DFT results

DFT (r2SCAN) gives the La-Mg-Ni-Ga compound La2Mg3Ni2Ga [Cm, monoclinic] a Vzz(Ga) of 3.63 ×10²¹ V/m², a quadrupole asymmetry parameter for gallium of 0.17, an unsigned quadrupole coupling constant (QCC) of Ga of 15.0 MHz and a position of the highest-frequency peak in the gallium NQR spectrum of 7.54 MHz.
r²SCAN+U gives Ba4Y2Cu6O13 (barium yttrium copper oxide) [Fmmm, orthorhombic] a Vzz(Ba) of 10.0 ×10²¹ V/m², a quadrupole asymmetry parameter for barium of 0.39, an unsigned quadrupole coupling constant (QCC) of Ba of 57.1 MHz, a position of the highest-frequency peak in the barium NQR spectrum of 29.3 MHz, a Vzz(Y) of -2.49 ×10²¹ V/m² and a quadrupole asymmetry parameter for yttrium of 0.45.
r²SCAN+rVV10 gives C10H4ClMnO4S [P-1, triclinic] a Vzz(Mn) of -4.08 ×10²¹ V/m², a quadrupole asymmetry parameter for manganese of 0.18, an unsigned quadrupole coupling constant (QCC) of Mn of 32.5 MHz, a position of the highest-frequency peak in the manganese NQR spectrum of 9.69 MHz, a Vzz(S) of 15.4 ×10²¹ V/m² and a quadrupole asymmetry parameter for sulfur of 0.77.
r²SCAN+U+rVV10 predicts that KMnIn2Cl5 [Cmc21] has a Vzz(K) of 1.27 ×10²¹ V/m², a quadrupole asymmetry parameter for potassium of 0.91, an unsigned quadrupole coupling constant (QCC) of K of 1.86 MHz, a position of the highest-frequency peak in the potassium NQR spectrum of 1.05 MHz, a Vzz(Mn) of -2.09 ×10²¹ V/m² and a quadrupole asymmetry parameter for manganese of 0.89.
DFT (r2SCAN) predicts that ordered Sr0.5Ca0.5Si2 [I-4m2, tetragonal] has a Vzz(Sr) of -0.63 ×10²¹ V/m², a quadrupole asymmetry parameter for strontium of 0.00, an unsigned quadrupole coupling constant (QCC) of Sr of 4.65 MHz, a position of the highest-frequency peak in the strontium NQR spectrum of 0.775 MHz, a Vzz(Ca) of -0.47 ×10²¹ V/m² and a quadrupole asymmetry parameter for calcium of 0.00.
r²SCAN+U gives NiTiF6 (nickel titanium fluoride) [Fm-3m, cubic] a Vzz(Ni) of 0.00 ×10²¹ V/m², a Vzz(Ti) of -0.009 ×10²¹ V/m², a quadrupole asymmetry parameter for titanium of 0.00, an unsigned quadrupole coupling constant (QCC) of Ti of 0.052 MHz, a position of the highest-frequency peak in the titanium NQR spectrum of 0.011 MHz and a Vzz(F) of 10.5 ×10²¹ V/m².
DFT (r2SCAN) predicts that ZrTiO4 [P2/c] has a Vzz(Zr) of -7.06 ×10²¹ V/m², a quadrupole asymmetry parameter for zirconium of 0.43, an unsigned quadrupole coupling constant (QCC) of Zr of 30.0 MHz, a position of the highest-frequency peak in the zirconium NQR spectrum of 8.72 MHz, a Vzz(Ti) of -6.05 ×10²¹ V/m² and a quadrupole asymmetry parameter for titanium of 0.28.
DFT (r2SCAN) predicts that the Sr-Ag-Al compound SrAgAl [Pnma, orthorhombic] has a Vzz(Al) of -1.49 ×10²¹ V/m², a quadrupole asymmetry parameter for aluminum of 0.03, an unsigned quadrupole coupling constant (QCC) of Al of 5.29 MHz and a position of the highest-frequency peak in the aluminum NQR spectrum of 1.59 MHz.
DFT (r2SCAN) gives Cu2SnSeS2 [Cmc21] a Vzz(Se) of -26.0 ×10²¹ V/m², a quadrupole asymmetry parameter for selenium of 0.47, a Vzz(S) of 12.4 ×10²¹ V/m², a quadrupole asymmetry parameter for sulfur of 0.05, an unsigned quadrupole coupling constant (QCC) of S of 20.8 MHz and a position of the highest-frequency peak in the sulfur NQR spectrum of 10.4 MHz.
DFT (r2SCAN) predicts that LiAc2PuS5 (lithium actinium plutonium sulfide) [Cmc21, orthorhombic] has a Vzz(Li) of 0.147 ×10²¹ V/m², a quadrupole asymmetry parameter for lithium of 0.41, an unsigned quadrupole coupling constant (QCC) of Li of 0.142 MHz and a position of the highest-frequency peak in the lithium NQR spectrum of 0.073 MHz.
r²SCAN+rVV10 gives RbTlTcCl6 (rubidium thallium technetium chloride) [P-31c, trigonal] a Vzz(Tc) of 0.29 ×10²¹ V/m², a quadrupole asymmetry parameter for technetium of 0.00, an unsigned quadrupole coupling constant (QCC) of Tc of 0.907 MHz, a position of the highest-frequency peak in the technetium NQR spectrum of 0.151 MHz, a Vzz(Cl) of 15.4 ×10²¹ V/m² and a quadrupole asymmetry parameter for chlorine of 0.15.
DFT (r2SCAN) predicts that the Y-Pd-Ga compound Y2PdGa2 [P4/mbm, tetragonal] has a Vzz(Ga) of -5.41 ×10²¹ V/m², a quadrupole asymmetry parameter for gallium of 0.05, an unsigned quadrupole coupling constant (QCC) of Ga of 22.4 MHz and a position of the highest-frequency peak in the gallium NQR spectrum of 11.2 MHz.